DFT results

PET-OMat-S (machine-learned potential) gives a 2D slab of ReSSe3V a mixing energy relative to isostructural VReS4 and VReSe4 sheets of 2.869 meV/atom. MS2 predicts that a 2D slab of ReS3SeV (remark: doubtful: it includes the strain energy of another functional's geometry) has a mixing energy relative to isostructural VReS4 and VReSe4 sheets of 0.338 meV/atom.